First-principles data

Crystal & Space group & Case & Theory & Remark & Result \\
\hline
C$_{5}$GeSi$_{6}$ & P-4m2 & neutral C vacancy (V$_{C}$) (site 2 of 3), 48 atoms/cell & DFT-PBEsol & - & density of states within about 0.4 eV of the Fermi level 0.110 states/eV per atom \\
In4Ga4As3Sb5 & Cm & - & DFT-PBEsol & - & bulk modulus 51 GPa \\
Zn5SSe3Te & R3m & As substituting for S, 1 in 4 & DFT-HSE06 & doubtful & net spin moment of the cell 0.000 μB; largest spin moment on one atom 0.000 μB \\
BaCaNi$_{2}$Si$_{2}$ & P4mm & - & SG4 & - & density of states within about 0.4 eV of the Fermi level 0.723 states/eV per atom \\
CuPt$_{7}$ & Fm-3m & Rh-for-Pt substitution (Rh$_{Pt}$) (next to 12 Pt), substitution level 1/28 & DFT-r2SCAN & - & density of states within about 0.4 eV of the Fermi level 1.133 states/eV per atom \\
Mo$_{4}$Ti & R-3m & - & r²SCAN+rVV10 & - & density of states within about 0.2 eV of the Fermi level 0.495 states/eV per atom \\
cotunnite-type F$_{2}$Mn & - & (010) surface, slab thickness = 10.5 Å & r²SCAN+rVV10 & not the ground state; doubtful: the cells may differ in a second way, such as a distortion that only some of them made, so their differences needn't come from the stated change & surface energy 0.6 J/m2 \\
Al$_{4}$CdP$_{4}$Se & R3m & neutral Al-on-P antisite defect (Al$_{P}$) (site 1 of 4), 40 atoms/cell & r²SCAN+D3(BJ)-ATM & doubtful & net spin moment of the cell 0.222 μB; largest spin moment on one atom 0.042 μB \\
BaHfP$_{2}$ & R-3m & (11-20) surface, slab thickness = 3.9 Å & DFT-r2SCAN & - & mean distance to the nearest neighbour 2.673 Å; distance between the film's outermost nuclei 2.557 Å; shortest distance between two atoms 2.501 Å \\
Ag$_{2}$ClI & I-42d & - & PBEsol+D3(BJ) & doubtful: it relaxed to a cell whose proportions differ from the given one's by over 8% & energy of formation -0.4 eV/atom \\
Ca$_{2}$P$_{3}$Rh$_{7}$Sc & I-4m2 & - & DFT-HSE06 & - & density of states within about 0.4 eV of the Fermi level 0.444 states/eV per atom \\
Cd$_{2}$PbSTe$_{2}$ & P3m1 & neutral S vacancy (V$_{S}$), vs. pure elements, 24 atoms/cell & DFT-r2SCAN & - & defect formation energy 2.0 eV \\